First-principles data

We ran r2SCAN+rVV10 on ZrCp(NMe2)3 adsorbed on bare Si(100), with buckled dimers (p(2×2)) (coverage 0.85 per nm², intact) (remark: partly dissociated, with a bond stretched by over 18%) and found that its net Bader charge of the adsorbate is -0.39 e and its adsorption-induced vacuum level shift is -1.71 eV. We ran DD-PBE0 on HSE06 geometries on Cr on Hf's site in monoclinic HfO2 (space group P21/c) (charge +1, spin 1/2, about C1 symmetry, nucleus: Hf with 7 O at 2.02 to 2.25 Å, 3.1 Å from the atom with the most spin) and found that its local spin population from Voronoi analysis is 0.005 electrons.